First-principles data

crystal & space group & system & functional & result \\
\hline
NiNa$_{2}$O$_{2}$ & Immm, #71 & under uniaxial strain of +3% in the [100] direction & DFT-PBEsol & energy difference ΔE with respect to the unstrained lattice 7.577 meV atom⁻¹; applied uniaxial stress (σ > 0 for tension) 6.625 GPa \\
AgLiGeS$_{3}$ & P2$_{1}$, #4 & under biaxial strain of +2% in the (001) plane & revPBE+D3(BJ) & energy difference ΔE with respect to the unstrained lattice 2.770 meV atom⁻¹; average in-plane stress (tensile positive) 1.119 GPa \\
InGaAl2O6 & Cm & +1.5% biaxial strain in the (010) plane & MACE-MPA-0 (machine-learned potential) & energy difference ΔE with respect to the unstrained lattice 4.865 meV atom⁻¹; average in-plane stress (tensile positive) 4.547 GPa \\
Si7Ge & P-43m & +2.4% biaxial strain in the (001) plane, other dimensions held & Tersoff (force field) & energy difference ΔE with respect to the unstrained lattice 14.64 meV atom⁻¹; average in-plane stress (tensile positive) 4.600 GPa \\